Calculated properties

| crystal | case | theory | remark | result |
|---|---|---|---|---|
| hydroxyl-covered monoclinic HfO2(-111) with OH densities of 2.3 nm⁻² (terminal) and 2.3 nm⁻² (bridging) | N atom (in C12H29N3Ta; bonded to 2 C and Ta, and to Hf of the surface) of the adsorbed product of the step O-H* + Ta(NtBu)(NEt2)3 → O-Ta(NtBu)(NEt2)2* + HNEt2, coverage 0.76 per nm² | HSE06 ΔSCF on r²SCAN+rVV10 geometries | its lab check passed, but had no case like this; the product may have lower forms | N 1s binding energy (referenced to the vacuum level of the adsorbate-free surface, calibrated to one measured line) 403.07 eV |
| (0001)-oriented β-Si3N4 with surface concentrations of 6.0 × 10¹⁴ NH2/cm² and 6.0 × 10¹⁴ NH/cm² | N atom (in C8H21N3Ta; bonded to 2 C and Ta) of the adsorbed product of the step N-Ta(NtBu)(NEt2)2* + NH3 → N-Ta(NtBu)(NH2)(NEt2)* + HNEt2 (earlier: Ta(NtBu)(NEt2)3 binds at N-H and loses NEt2 as HNEt2), coverage 0.67 per nm² | r²SCAN ΔSCF on r²SCAN+rVV10 geometries | its lab check passed, but had no case like this; the product may have lower forms | N 1s binding energy (referenced to the vacuum level of the adsorbate-free surface, calibrated to one measured line) 402.16 eV; XPS chemical shift of N 1s from the substrate component 1.74 eV; ΔBE_initial(N 1s) vs. substrate peak 1.58 eV; final-state term of ΔEB(N 1s) relative to the substrate peak 0.16 eV |